Relaxed structures from a DFT study of these cases:
- tetrakis(dimethylamido)hafnium adsorbed on a full inhibitor layer of aniline (bound by aniline → C6H6N* + H*; 1.4 per nm²) on dried amorphous SiO2, with strained, exposed Si and 1.4 free OH per nm²
- the reaction O-H* + Hf(NMe2)4 → O-Hf(NMe2)3* + HNMe2 (Hf(NMe2)4 = tetrakis(dimethylamido)hafnium) at a full inhibitor layer of aniline (bound by aniline → C6H6N* + H*; 1.4 per nm²) on dried amorphous SiO2, with strained, exposed Si and 1.4 free OH per nm²
- the reaction [C6H5N]H* + Hf(NMe2)4 → [C6H5N]Hf(NMe2)3* + HNMe2 (Hf(NMe2)4 = tetrakis(dimethylamido)hafnium) at a full inhibitor layer of aniline (bound by aniline → C6H6N* + H*; 1.4 per nm²) on dried amorphous SiO2, with strained, exposed Si and 1.4 free OH per nm²
- tetrakis(dimethylamido)hafnium adsorbed on a full inhibitor layer of aniline (bound by aniline → C6H6N* + H*; 1.4 per nm²), less one molecule per cell, on dried amorphous SiO2, with strained, exposed Si and 1.4 free OH per nm²
- the reaction O-H* + Hf(NMe2)4 → O-Hf(NMe2)3* + HNMe2 (Hf(NMe2)4 = tetrakis(dimethylamido)hafnium) at a full inhibitor layer of aniline (bound by aniline → C6H6N* + H*; 1.4 per nm²), less one molecule per cell, on dried amorphous SiO2, with strained, exposed Si and 1.4 free OH per nm²
- the reaction [C6H5N]H* + Hf(NMe2)4 → [C6H5N]Hf(NMe2)3* + HNMe2 (Hf(NMe2)4 = tetrakis(dimethylamido)hafnium) at a full inhibitor layer of aniline (bound by aniline → C6H6N* + H*; 1.4 per nm²), less one molecule per cell, on dried amorphous SiO2, with strained, exposed Si and 1.4 free OH per nm²

They can include metastable forms and reference structures, such as a clean host or a free molecule. Learned potentials proposed many of the starting structures, and made any amorphous part.

A slab (C14H39HfN5O58Si29), relaxed in r2SCAN+rVV10 with the first 34 atoms held:
146
Lattice="12.0481 0 0 -0.1842 12.0409 0 0 0 30" pbc="T T F"
H 6.495 8.504 6
H 1.397 2.37 6.221
H 5.891 4.253 6.189
H 11.44 11.547 6.236
O 0.269 11.591 6.618
O 0.771 2.226 6.933
O 8.161 3.645 7.092
H 10.633 4.226 7.212
Si 6.606 3.958 7.436
Si 6.571 8.685 7.449
Si 0.771 0.764 7.654
O 7.192 10.182 7.744
H 2.94 4.14 7.884
Si 9.444 3.98 8.027
O 5.941 2.668 8.148
O 7.549 7.546 8.092
O 5.076 8.57 8.086
O 2.237 0.405 8.21
O 6.488 5.182 8.481
O 9.145 0.083 8.704
O 11.695 0.874 8.784
O 9.067 5.368 8.81
O 3.884 10.753 8.875
O 9.703 2.679 8.951
Si 7.654 6.183 8.968
Si 7.948 10.878 9.001
Si 3.326 0.06 9.346
Si 10.2 1.178 9.301
Si 4.285 9.267 9.312
O 8.806 9.659 9.647
O 2.968 8.441 9.835
O 6.863 11.426 10.101
O 5.329 9.28 10.562
O 2.308 11.819 10.685
Si 2.939 4.264 9.357
O 2.963 5.863 9.482
O 4.483 1.149 9.652
Si 5.343 2.517 9.66
O 4.323 3.712 9.997
O 1.727 3.568 10.218
O 7.378 6.358 10.565
Si 2.855 7.017 10.58
O 6.519 2.633 10.792
O 10.331 1.027 10.884
Si 9.254 9.526 11.211
O 1.426 6.785 11.314
O 4.175 7.014 11.545
O 9.102 7.976 11.559
O 9.069 3.164 11.689
O 10.69 10.096 11.651
Si 7.088 11.514 11.68
Si 1.326 3.247 11.777
O 11.763 3.032 11.897
Si 7.791 7.109 11.935
Si 5.033 8.36 11.9
Si 10.377 2.209 11.992
Si 7.611 2.505 11.981
O 8.16 10.378 12.045
O 7.911 0.901 12.116
Si 2.071 0.237 12.195
O 2.094 1.882 12.264
O 6.497 7.967 12.45
O 5.792 11.441 12.635
O 0.369 11.829 12.552
O 1.728 4.568 12.67
Si 1.224 6.134 12.796
O 4.13 9.192 12.93
Si 11.404 10.64 13.013
O 8.225 6.265 13.253
O 2.892 11.554 13.264
O 10.157 1.444 13.38
O 7.17 2.98 13.465
O 11.79 6.137 13.452
O 0.267 9.43 13.571
O 2.016 7.244 13.703
H 4.07 4.222 14.031
H 6.29 5.246 13.952
Si 3.58 10.26 14.003
O 10.275 11.182 14.104
Si 9.281 0.302 14.211
Si 6.087 11.639 14.25
H 8.376 9.351 14.294
O 9.009 8.625 14.365
O 7.715 11.32 14.385
Si 1.262 8.493 14.461
Si 8.6 7.078 14.635
H 0.797 2.794 14.706
C 5.601 5.534 14.732
H 0.593 1.023 14.832
O 6.077 1.091 14.826
C 4.339 4.953 14.786
Si 7.245 2.235 14.935
O 2.47 9.497 14.934
O 4.891 10.732 14.886
Si 11.534 6.346 15.08
O 8.652 1.443 15.246
O 9.933 6.45 15.3
C 0.544 1.97 15.387
H 3.189 2.399 15.525
O 0.272 7.746 15.516
H 11.539 2.121 15.669
C 5.99 6.478 15.693
N 7.269 7.037 15.717
H 2.906 0.678 15.812
H 2.441 4.855 15.808
C 3.429 5.297 15.777
O 0.099 5.108 15.865
H 6.421 4.02 15.953
O 7.014 3.272 16.132
C 2.783 1.68 16.248
H 7.388 7.66 16.506
N 1.398 1.949 16.558
H 11.781 4.655 16.723
C 3.798 6.262 16.709
C 5.057 6.845 16.673
H 11.36 11.562 16.772
H 9.654 3.026 17.061
H 9.626 11.702 17.146
H 3.396 1.728 17.15
H 9.436 4.772 17.174
H 5.33 7.593 17.411
H 3.092 6.571 17.473
C 10.636 11.633 17.585
C 9.807 3.89 17.711
N 11.222 4.037 18.062
H 10.673 10.69 18.149
Hf 0.342 2.278 18.233
N 11.106 0.733 18.422
H 11.099 6.117 18.454
H 9.177 3.755 18.6
H 2.479 3.914 18.594
C 11.414 5.183 18.943
H 9.129 0.984 19.145
H 0.419 5.295 19.211
C 10.16 0.877 19.511
H 3.617 3.032 19.607
C 2.601 3.449 19.584
N 1.59 2.43 19.809
H 10.836 5.089 19.873
H 10.385 1.774 20.107
H 10.19 0.018 20.197
H 2.549 4.254 20.331
C 1.739 1.759 21.077
H 0.972 0.991 21.192
H 2.72 1.27 21.162
H 1.651 2.46 21.92

A slab (C14H39HfN5O58Si29), relaxed in r2SCAN+rVV10 with the first 34 atoms held:
146
Lattice="12.0481 0 0 -0.1842 12.0409 0 0 0 30" pbc="T T F"
H 6.495 8.504 6
H 1.397 2.37 6.221
H 5.891 4.253 6.189
H 11.44 11.547 6.235
O 0.269 11.591 6.618
O 0.771 2.226 6.933
O 8.161 3.645 7.092
H 10.633 4.226 7.212
Si 6.606 3.958 7.436
Si 6.571 8.685 7.449
Si 0.771 0.764 7.654
O 7.192 10.182 7.744
H 2.94 4.14 7.884
Si 9.444 3.98 8.027
O 5.941 2.668 8.148
O 7.549 7.546 8.092
O 5.076 8.57 8.086
O 2.237 0.405 8.21
O 6.488 5.182 8.481
O 9.145 0.083 8.704
O 11.695 0.874 8.784
O 9.067 5.368 8.81
O 3.884 10.753 8.875
O 9.703 2.679 8.951
Si 7.654 6.183 8.968
Si 7.948 10.878 9.001
Si 3.326 0.06 9.346
Si 10.2 1.178 9.301
Si 4.285 9.267 9.312
O 8.806 9.659 9.647
O 2.968 8.441 9.835
O 6.863 11.426 10.101
O 5.329 9.28 10.562
O 2.308 11.819 10.685
Si 2.919 4.257 9.364
O 2.966 5.857 9.496
O 4.489 1.146 9.657
Si 5.343 2.521 9.656
O 4.298 3.695 10.002
O 1.694 3.583 10.235
O 7.385 6.378 10.566
Si 2.858 7.02 10.583
O 6.548 2.698 10.741
O 10.332 1.016 10.902
Si 9.29 9.528 11.184
O 1.422 6.797 11.308
O 10.79 10.033 11.451
O 4.169 7.03 11.563
O 9.11 7.991 11.597
Si 7.138 11.531 11.677
O 9.117 3.146 11.754
Si 1.307 3.242 11.796
Si 7.622 2.532 11.944
Si 7.788 7.131 11.937
Si 5.031 8.38 11.905
O 11.768 2.956 11.991
O 8.222 10.399 12.037
O 7.899 0.942 12.055
Si 10.371 2.127 12.092
Si 2.096 0.266 12.186
O 2.135 1.909 12.274
O 6.498 7.995 12.454
O 0.386 11.867 12.498
O 5.843 11.421 12.634
O 1.685 4.579 12.685
Si 1.203 6.152 12.783
Si 11.445 10.618 12.827
O 4.129 9.225 12.926
O 8.181 6.281 13.268
O 2.912 11.602 13.271
O 7.112 3.048 13.387
O 11.761 6.184 13.432
O 0.358 9.433 13.394
O 10.153 1.427 13.537
O 2.015 7.234 13.708
O 10.241 11.075 13.789
H 6.052 5.595 13.863
H 3.765 4.738 13.98
Si 3.607 10.309 13.998
H 8.347 9.333 14.132
Si 6.116 11.692 14.236
Si 1.288 8.544 14.383
O 8.944 8.636 14.431
O 7.734 11.424 14.421
Si 9.423 0.213 14.491
C 5.457 5.786 14.743
Si 8.564 7.075 14.652
O 6.059 1.148 14.776
H 0.049 1.877 14.786
C 4.163 5.291 14.823
Si 7.157 2.361 14.875
O 2.479 9.537 14.909
O 4.915 10.779 14.881
Si 11.514 6.472 15.043
H 1.281 3.085 15.155
O 8.582 1.68 15.348
O 9.925 6.488 15.299
O 0.238 7.874 15.443
C 0.684 2.27 15.584
H 6.121 4.143 15.688
C 6.012 6.483 15.827
N 7.33 6.921 15.827
H 1.389 1.484 15.892
H 10.819 10.047 15.871
H 11.869 11.478 15.851
O 6.74 3.449 15.969
H 2.366 5.14 15.992
O 0.126 5.341 15.964
C 3.386 5.493 15.955
H 11.792 4.441 16.105
N 9.812 11.888 16.203
C 11.004 11.018 16.332
H 8.459 10.281 16.587
N 11.929 2.74 16.715
H 7.587 7.333 16.714
C 3.922 6.208 17.019
C 5.219 6.694 16.962
C 8.729 11.253 17.007
H 7.834 11.878 17.016
Hf 10.103 1.901 17.174
H 11.222 10.873 17.386
H 1.295 4.098 17.534
C 0.751 3.193 17.808
H 5.635 7.24 17.804
H 8.594 5.224 17.949
H 3.324 6.39 17.905
H 10.265 4.671 17.999
H 9.088 11.124 18.029
H 1.488 2.424 18.061
N 8.815 3.136 18.105
H 0.604 0.45 18.236
H 6.775 3.617 18.326
H 7.139 1.896 18.373
C 9.266 4.482 18.405
C 7.51 2.883 18.668
H 0.163 3.404 18.703
N 10.736 1.024 18.92
C 12.032 0.412 19.132
H 11.761 11.397 19.435
H 9.3 4.668 19.489
H 7.54 2.918 19.769
H 0.532 0.923 19.938
H 8.974 1.356 20.025
C 9.966 0.926 20.143
H 9.66 11.918 20.459
H 10.465 1.448 20.974

A slab (C6H15NO58Si29), relaxed in r2SCAN+rVV10 with the first 34 atoms held:
109
Lattice="12.0481 0 0 -0.1842 12.0409 0 0 0 25" pbc="T T F"
H 6.495 8.504 6
H 1.397 2.37 6.221
H 5.891 4.253 6.189
H 11.44 11.547 6.235
O 0.269 11.591 6.618
O 0.771 2.226 6.933
O 8.161 3.645 7.092
H 10.633 4.226 7.212
Si 6.606 3.958 7.436
Si 6.571 8.685 7.449
Si 0.771 0.764 7.654
O 7.192 10.182 7.744
H 2.94 4.14 7.884
Si 9.444 3.98 8.027
O 5.941 2.668 8.148
O 7.549 7.546 8.092
O 5.076 8.57 8.086
O 2.237 0.405 8.21
O 6.488 5.182 8.481
O 9.145 0.083 8.704
O 11.695 0.874 8.784
O 9.067 5.368 8.81
O 3.884 10.753 8.875
O 9.703 2.679 8.951
Si 7.654 6.183 8.968
Si 7.948 10.878 9.001
Si 3.326 0.06 9.347
Si 10.2 1.178 9.301
Si 4.285 9.267 9.312
O 8.806 9.659 9.647
O 2.968 8.441 9.835
O 6.863 11.426 10.101
O 5.329 9.28 10.562
O 2.308 11.819 10.685
Si 2.948 4.263 9.357
O 2.969 5.862 9.482
O 4.482 1.149 9.65
Si 5.347 2.512 9.659
O 4.333 3.712 9.998
O 1.737 3.567 10.218
O 7.373 6.36 10.562
Si 2.856 7.016 10.579
O 6.527 2.61 10.788
O 10.336 1.027 10.883
Si 9.252 9.524 11.211
O 1.425 6.779 11.31
O 4.172 7.016 11.548
O 9.102 7.972 11.557
O 9.072 3.16 11.685
O 10.687 10.093 11.654
Si 7.088 11.511 11.682
Si 1.326 3.247 11.774
O 11.762 3.044 11.884
Si 7.787 7.11 11.931
Si 5.031 8.363 11.902
Si 10.383 2.211 11.989
Si 7.617 2.497 11.98
O 8.152 10.368 12.045
O 7.933 0.891 12.128
Si 2.068 0.235 12.197
O 2.083 1.881 12.269
O 6.496 7.969 12.449
O 5.787 11.456 12.629
O 0.371 11.821 12.564
O 1.726 4.565 12.673
Si 1.228 6.131 12.793
O 4.127 9.198 12.927
Si 11.395 10.642 13.019
O 8.217 6.257 13.242
O 2.892 11.559 13.266
O 10.182 1.456 13.384
O 7.164 2.98 13.453
O 11.794 6.118 13.466
O 0.245 9.421 13.588
O 2.012 7.248 13.696
H 4.072 4.197 13.931
H 6.277 5.252 13.882
Si 3.582 10.267 14.002
O 10.257 11.186 14.095
Si 9.271 0.316 14.19
Si 6.083 11.65 14.248
H 8.367 9.348 14.313
O 8.987 8.61 14.373
O 7.708 11.325 14.376
Si 1.265 8.497 14.458
Si 8.569 7.065 14.632
C 4.332 4.909 14.707
C 5.585 5.511 14.668
O 6.071 1.101 14.822
Si 7.241 2.244 14.931
O 2.469 9.5 14.928
O 4.89 10.737 14.882
Si 11.509 6.379 15.075
O 8.648 1.452 15.224
O 9.914 6.435 15.283
O 0.291 7.727 15.522
H 2.454 4.732 15.748
C 3.428 5.202 15.717
C 5.969 6.416 15.666
N 7.244 6.987 15.71
H 6.414 4.022 15.956
O 0.046 5.169 15.983
O 7.031 3.292 16.118
H 11.514 4.417 16.126
H 7.373 7.542 16.545
C 3.789 6.131 16.688
C 5.039 6.73 16.668
H 5.312 7.443 17.439
H 3.089 6.387 17.475

A slab (C6H15NO58Si29), relaxed in r2SCAN+rVV10 with the first 34 atoms held:
109
Lattice="12.0481 0 0 -0.1842 12.0409 0 0 0 25" pbc="T T F"
H 6.495 8.504 6
H 1.397 2.37 6.221
H 5.891 4.253 6.189
H 11.44 11.547 6.236
O 0.269 11.591 6.618
O 0.771 2.226 6.933
O 8.161 3.645 7.092
H 10.633 4.226 7.212
Si 6.606 3.958 7.436
Si 6.571 8.685 7.449
Si 0.771 0.764 7.654
O 7.192 10.182 7.744
H 2.94 4.14 7.884
Si 9.444 3.98 8.027
O 5.941 2.668 8.148
O 7.549 7.546 8.092
O 5.076 8.57 8.086
O 2.237 0.405 8.21
O 6.488 5.182 8.481
O 9.145 0.083 8.704
O 11.695 0.874 8.784
O 9.067 5.368 8.81
O 3.884 10.753 8.875
O 9.703 2.679 8.951
Si 7.654 6.183 8.968
Si 7.948 10.878 9.001
Si 3.326 0.06 9.347
Si 10.2 1.178 9.301
Si 4.285 9.267 9.312
O 8.806 9.659 9.647
O 2.968 8.441 9.835
O 6.863 11.426 10.101
O 5.329 9.28 10.562
O 2.308 11.819 10.685
Si 2.949 4.262 9.353
O 2.985 5.863 9.464
O 4.485 1.148 9.651
Si 5.349 2.513 9.661
O 4.328 3.708 9.998
O 1.73 3.582 10.214
O 7.413 6.387 10.568
Si 2.849 7.012 10.56
O 6.537 2.63 10.776
O 10.34 1.03 10.881
Si 9.23 9.529 11.221
O 1.402 6.775 11.261
O 4.143 7.018 11.556
O 10.677 10.098 11.634
O 9.083 3.164 11.703
O 9.068 8.009 11.713
Si 7.078 11.531 11.683
Si 1.325 3.256 11.771
O 11.764 3.048 11.889
Si 5.001 8.371 11.896
Si 10.388 2.205 11.997
Si 7.616 2.514 11.981
Si 7.747 7.099 11.983
O 8.142 10.386 12.048
O 7.929 0.908 12.108
Si 2.068 0.249 12.192
O 2.082 1.892 12.258
O 6.447 7.957 12.447
O 5.78 11.475 12.632
O 0.37 11.827 12.555
O 1.731 4.582 12.663
Si 1.221 6.142 12.748
O 4.092 9.228 12.895
Si 11.392 10.651 12.996
O 8.094 6.213 13.297
O 2.891 11.592 13.268
O 10.207 1.41 13.372
O 7.15 2.994 13.445
O 11.797 6.147 13.427
O 2.019 7.263 13.64
O 0.233 9.413 13.551
Si 3.586 10.297 13.99
O 10.239 11.138 14.086
Si 9.268 0.306 14.191
Si 6.087 11.655 14.255
Si 1.284 8.521 14.414
H 8.135 9.153 14.394
O 7.709 11.336 14.363
H 5.339 6.017 14.638
O 6.068 1.101 14.838
Si 8.379 6.859 14.785
Si 7.223 2.255 14.923
O 7.885 8.385 14.918
O 2.467 9.522 14.901
O 4.889 10.742 14.875
Si 11.505 6.443 15.022
O 8.646 1.468 15.19
O 9.941 6.711 15.157
H 3.095 6.519 15.5
O 0.355 7.739 15.503
C 5.202 6.285 15.682
O 11.859 5.166 15.947
H 7.199 4.227 15.964
O 6.912 3.294 16.083
N 7.593 5.984 16.056
C 3.935 6.559 16.178
H 0.694 5.079 16.311
C 6.298 6.319 16.539
H 8.241 5.879 16.83
C 3.744 6.869 17.519
C 6.11 6.624 17.886
H 2.751 7.09 17.893
C 4.84 6.897 18.372
H 6.966 6.648 18.553
H 4.711 7.135 19.421

A slab (C14H39HfN5O58Si29), relaxed in r2SCAN+rVV10 with the first 34 atoms held:
146
Lattice="12.0481 0 0 -0.1842 12.0409 0 0 0 30" pbc="T T F"
H 6.495 8.504 6
H 1.397 2.37 6.221
H 5.891 4.253 6.189
H 11.44 11.547 6.235
O 0.269 11.591 6.618
O 0.771 2.226 6.933
O 8.161 3.645 7.092
H 10.633 4.226 7.212
Si 6.606 3.958 7.436
Si 6.571 8.685 7.449
Si 0.771 0.764 7.654
O 7.192 10.182 7.744
H 2.94 4.14 7.884
Si 9.444 3.98 8.027
O 5.941 2.668 8.148
O 7.549 7.546 8.092
O 5.076 8.57 8.086
O 2.237 0.405 8.21
O 6.488 5.182 8.481
O 9.145 0.083 8.704
O 11.695 0.874 8.784
O 9.067 5.368 8.81
O 3.884 10.753 8.875
O 9.703 2.679 8.951
Si 7.654 6.183 8.968
Si 7.948 10.878 9.001
Si 3.326 0.06 9.346
Si 10.2 1.178 9.301
Si 4.285 9.267 9.312
O 8.806 9.659 9.647
O 2.968 8.441 9.835
O 6.863 11.426 10.101
O 5.329 9.28 10.562
O 2.308 11.819 10.685
Si 2.879 4.26 9.347
O 2.914 5.86 9.474
Si 5.319 2.544 9.646
O 4.485 1.151 9.663
O 4.245 3.694 9.988
O 1.639 3.583 10.193
O 7.438 6.443 10.562
Si 2.865 7.016 10.569
O 6.524 2.817 10.691
O 10.297 1.028 10.888
Si 9.338 9.583 11.169
O 1.455 6.816 11.346
O 10.896 9.93 11.361
O 4.182 7.006 11.532
Si 7.173 11.558 11.732
Si 1.268 3.239 11.753
O 9.047 3.191 11.756
O 9.022 8.131 11.787
O 11.715 3.004 11.945
Si 4.998 8.384 11.893
Si 10.309 2.191 12.01
Si 7.516 2.634 11.958
Si 7.745 7.147 11.981
O 8.518 10.693 11.996
O 7.695 1.042 12.055
Si 2.085 0.276 12.163
O 2.067 1.904 12.24
O 0.393 11.81 12.448
O 6.435 7.973 12.484
O 1.716 4.533 12.657
Si 11.611 10.457 12.717
Si 1.268 6.095 12.781
O 4.005 9.217 12.834
O 6.207 11.094 12.937
O 0.53 9.249 13.175
O 2.874 11.623 13.25
O 6.964 3.258 13.328
O 8.135 6.218 13.252
O 10.09 1.377 13.385
O 11.815 6.151 13.397
O 2.1 7.091 13.791
Si 3.555 10.311 13.934
O 10.503 10.832 13.854
H 8.238 8.988 14.08
Si 9.8 0.088 14.309
Si 1.354 8.464 14.327
O 5.914 1.145 14.414
Si 6.18 11.638 14.579
O 8.087 11.682 14.702
Si 6.649 2.55 14.782
H 5.277 6.682 14.811
Si 8.432 6.806 14.752
O 8.106 8.396 14.826
O 4.783 10.74 14.839
O 2.448 9.52 14.874
Si 11.54 6.459 14.987
O 9.962 6.511 15.184
H 11.856 2.19 15.275
O 0.249 7.874 15.377
H 10.187 2.756 15.513
O 5.527 3.434 15.557
O 7.944 2.209 15.667
H 5.716 4.357 15.75
H 0.24 12.019 15.806
N 10.47 0.673 15.862
C 10.953 2.082 15.883
O 0.039 5.268 15.946
C 5.243 6.727 15.896
N 7.58 6.041 16.023
H 3.188 7.278 15.953
H 0.971 5.263 16.172
H 11.112 10.813 16.353
C 11.377 11.864 16.396
C 4.061 7.058 16.547
H 6.927 9.543 16.463
N 6.349 11.595 16.503
C 6.384 6.424 16.642
H 8.208 5.579 16.667
H 9.028 9.65 16.656
Hf 8.415 0.612 16.949
H 5.471 1.369 16.935
H 11.199 2.347 16.915
H 5.253 9.831 16.931
H 4.284 11.948 16.858
C 6.273 10.203 17.026
C 5.436 0.306 17.17
H 11.76 0.095 17.433
H 8.679 3.635 17.546
C 9.283 9.791 17.709
H 10.335 9.493 17.835
C 3.988 7.098 17.933
C 6.31 6.467 18.041
H 6.569 10.189 18.076
N 9.063 11.158 18.149
H 5.528 0.179 18.251
H 8.681 9.069 18.285
H 7.152 3.757 18.436
H 3.059 7.357 18.425
N 8.11 1.872 18.523
C 8.161 3.318 18.452
H 7.198 6.243 18.622
C 5.123 6.795 18.677
H 8.691 3.738 19.32
H 10.734 11.034 19.439
C 9.673 11.328 19.454
H 9.8 0.323 19.784
H 7.406 0.366 19.816
C 7.489 1.454 19.765
H 5.091 6.825 19.76
H 6.478 1.877 19.864
H 9.189 10.695 20.216
H 8.066 1.786 20.641

A slab (C14H39HfN5O58Si29), relaxed in r2SCAN+rVV10 with the first 34 atoms held:
146
Lattice="12.0481 0 0 -0.1842 12.0409 0 0 0 30" pbc="T T F"
H 6.495 8.504 6
H 1.397 2.37 6.221
H 5.891 4.253 6.189
H 11.44 11.547 6.235
O 0.269 11.591 6.618
O 0.771 2.226 6.933
O 8.161 3.645 7.092
H 10.633 4.226 7.212
Si 6.606 3.958 7.436
Si 6.571 8.685 7.449
Si 0.771 0.764 7.654
O 7.192 10.182 7.744
H 2.94 4.14 7.884
Si 9.444 3.98 8.027
O 5.941 2.668 8.148
O 7.549 7.546 8.092
O 5.076 8.57 8.086
O 2.237 0.405 8.21
O 6.488 5.182 8.481
O 9.145 0.083 8.704
O 11.695 0.874 8.784
O 9.067 5.368 8.81
O 3.884 10.753 8.875
O 9.703 2.679 8.951
Si 7.654 6.183 8.968
Si 7.948 10.878 9.001
Si 3.326 0.06 9.346
Si 10.2 1.178 9.301
Si 4.285 9.267 9.312
O 8.806 9.659 9.647
O 2.968 8.441 9.835
O 6.863 11.426 10.101
O 5.329 9.28 10.562
O 2.308 11.819 10.685
Si 3.004 4.267 9.352
O 3.081 5.867 9.445
O 4.484 1.138 9.641
Si 5.366 2.483 9.657
O 4.373 3.695 10.016
O 1.775 3.604 10.207
Si 2.871 7.003 10.544
O 7.371 6.378 10.56
O 6.572 2.485 10.759
O 10.334 1.05 10.887
O 1.406 6.719 11.183
Si 9.2 9.503 11.22
O 4.143 7.024 11.568
O 10.639 10.108 11.586
O 9.065 3.167 11.677
O 9.064 7.968 11.655
Si 7.058 11.505 11.694
O 11.772 3.1 11.826
Si 1.339 3.284 11.752
Si 5.007 8.371 11.907
Si 10.407 2.251 11.983
Si 7.631 2.483 11.979
Si 7.746 7.077 11.971
O 8.073 10.32 12.05
Si 2.025 0.259 12.171
O 8.007 0.853 12.229
O 2.067 1.906 12.256
O 6.455 7.945 12.478
O 0.31 11.873 12.487
O 5.724 11.554 12.593
O 1.744 4.595 12.664
Si 1.183 6.157 12.692
O 4.104 9.242 12.902
Si 11.319 10.705 12.943
O 8.114 6.142 13.243
O 11.752 6.127 13.336
O 2.823 11.585 13.258
O 10.226 1.536 13.393
O 7.068 3.014 13.386
O 1.927 7.337 13.547
O 0.168 9.509 13.551
O 10.119 11.225 13.944
Si 9.15 0.387 14.032
Si 3.521 10.291 13.979
Si 6.004 11.708 14.235
H 5.553 5.217 14.366
Si 1.179 8.545 14.379
H 7.939 8.992 14.427
O 7.605 11.366 14.36
H 3.14 5.522 14.746
Si 8.542 6.749 14.711
O 8.624 8.365 14.672
O 5.963 1.16 14.814
H 1.002 1.002 14.871
H 3.237 1.65 14.899
Si 7.132 2.303 14.88
O 2.397 9.519 14.878
O 4.816 10.783 14.857
H 1.51 3.382 14.989
Si 11.588 6.291 14.987
O 8.549 1.521 15.086
C 5.202 5.835 15.184
O 9.99 6.272 15.22
C 3.844 6.009 15.407
O 0.22 7.744 15.415
H 11.785 2.003 15.625
H 3.754 3.173 15.645
C 0.762 1.649 15.723
C 3.077 2.326 15.744
O 0.267 5.109 15.745
N 1.685 2.795 15.801
N 7.506 6.089 15.937
O 6.845 3.351 16.042
H 7.201 4.266 15.972
C 6.121 6.4 16.067
C 3.386 6.767 16.479
H 0.845 1.06 16.638
H 3.321 1.801 16.667
H 2.323 6.892 16.657
H 7.971 6.209 16.833
H 9.988 4.157 16.9
C 5.668 7.183 17.128
H 9.563 2.479 17.224
C 4.308 7.367 17.329
H 4.3 4.177 17.443
Hf 0.849 4.351 17.568
C 10.013 3.377 17.667
H 6.389 7.635 17.802
H 10.495 6.122 17.903
H 11.22 7.732 18.02
N 11.372 3.12 18.106
H 3.966 7.973 18.158
H 10.996 1.085 18.493
H 9.36 3.693 18.497
C 3.996 3.936 18.46
C 11.188 6.735 18.488
N 2.559 3.921 18.596
N 0.449 6.122 18.551
H 4.446 2.968 18.727
H 1.463 7.947 18.895
C 11.429 1.972 18.981
H 4.445 4.691 19.123
H 0.412 1.731 19.249
C 1.345 6.94 19.332
H 2.334 6.482 19.388
H 10.747 6.857 19.49
H 10.867 2.13 19.915
C 2.178 3.728 19.987
H 1.092 3.827 20.119
H 2.467 2.735 20.359
H 0.975 7.087 20.36
H 2.642 4.48 20.642

A slab (C12H32HfN4O58Si29), relaxed in r2SCAN+rVV10 with the first 34 atoms held:
136
Lattice="12.0481 0 0 -0.1842 12.0409 0 0 0 30" pbc="T T F"
H 6.495 8.504 6
H 1.397 2.37 6.221
H 5.891 4.253 6.189
H 11.44 11.547 6.235
O 0.269 11.591 6.618
O 0.771 2.226 6.933
O 8.161 3.645 7.092
H 10.633 4.226 7.212
Si 6.606 3.958 7.436
Si 6.571 8.685 7.449
Si 0.771 0.764 7.654
O 7.192 10.182 7.744
H 2.94 4.14 7.884
Si 9.444 3.98 8.027
O 5.941 2.668 8.148
O 7.549 7.546 8.092
O 5.076 8.57 8.086
O 2.237 0.405 8.21
O 6.488 5.182 8.481
O 9.145 0.083 8.704
O 11.695 0.874 8.784
O 9.067 5.368 8.81
O 3.884 10.753 8.875
O 9.703 2.679 8.951
Si 7.654 6.183 8.968
Si 7.948 10.878 9.001
Si 3.326 0.06 9.346
Si 10.2 1.178 9.301
Si 4.285 9.267 9.312
O 8.806 9.659 9.647
O 2.968 8.441 9.835
O 6.863 11.426 10.101
O 5.329 9.28 10.562
O 2.308 11.819 10.685
Si 2.963 4.265 9.351
O 3.028 5.865 9.455
O 4.487 1.143 9.649
Si 5.353 2.506 9.66
O 4.334 3.7 10.005
O 1.735 3.592 10.205
O 7.382 6.383 10.561
Si 2.864 7.009 10.553
O 6.541 2.609 10.777
O 10.342 1.036 10.882
O 1.407 6.754 11.223
Si 9.213 9.524 11.225
O 4.151 7.023 11.56
O 10.651 10.114 11.633
O 9.083 3.17 11.69
O 9.072 7.988 11.66
Si 7.068 11.531 11.686
Si 1.33 3.264 11.759
O 11.769 3.058 11.881
Si 5.016 8.368 11.904
Si 10.393 2.216 11.993
Si 7.626 2.508 11.975
Si 7.76 7.088 11.966
O 7.948 0.9 12.119
O 8.1 10.357 12.051
Si 2.05 0.251 12.184
O 2.084 1.895 12.244
O 6.466 7.951 12.475
O 0.343 11.854 12.538
O 5.754 11.53 12.622
O 1.742 4.587 12.651
Si 1.204 6.146 12.716
O 4.124 9.232 12.915
Si 11.368 10.672 12.989
O 8.131 6.158 13.244
O 2.862 11.579 13.262
O 10.198 1.449 13.38
O 7.152 3.002 13.437
O 11.771 6.131 13.366
O 0.226 9.456 13.547
O 1.973 7.29 13.6
Si 3.562 10.292 13.991
O 10.216 11.169 14.067
Si 9.248 0.322 14.172
Si 6.053 11.707 14.248
H 5.676 5.169 14.274
H 7.884 8.993 14.345
Si 1.238 8.52 14.404
O 7.667 11.366 14.357
H 3.238 5.268 14.607
Si 8.525 6.781 14.712
O 8.56 8.398 14.679
H 3.285 2.792 14.786
O 6.048 1.151 14.856
Si 7.233 2.281 14.923
O 2.446 9.508 14.898
O 4.861 10.783 14.872
H 1.561 2.417 14.955
Si 11.574 6.32 14.999
C 5.258 5.716 15.111
O 8.637 1.475 15.192
O 9.986 6.362 15.24
C 3.889 5.775 15.305
C 2.54 2.327 15.449
H 2.776 1.254 15.503
O 0.267 7.734 15.453
O 0.185 5.12 15.804
N 7.513 6.092 15.937
H 7.3 4.261 15.985
C 6.111 6.298 16.049
O 6.991 3.334 16.092
C 3.356 6.439 16.404
H 2.283 6.491 16.537
H 10.81 0.516 16.662
N 2.513 2.939 16.762
H 7.96 6.241 16.837
H 0.517 0.631 16.9
H 4.578 3.365 16.881
C 5.58 6.976 17.144
Hf 0.776 3.834 17.209
C 11.597 0.904 17.327
C 4.204 7.047 17.318
H 9.382 2.447 17.398
C 3.787 2.856 17.443
N 11.499 2.332 17.494
H 4.1 1.81 17.574
H 6.25 7.435 17.864
C 10.216 2.739 18.045
H 10.175 3.829 18.164
H 3.797 7.577 18.171
H 11.488 0.371 18.285
H 0.933 6.769 18.297
H 3.716 3.32 18.429
H 10.047 2.302 19.041
N 0.937 4.783 18.992
C 0.997 6.208 19.232
H 1.932 6.496 19.735
H 0.167 6.542 19.873
H 0.864 2.954 20.029
C 0.94 4.027 20.23
H 1.865 4.195 20.801
H 0.097 4.306 20.879
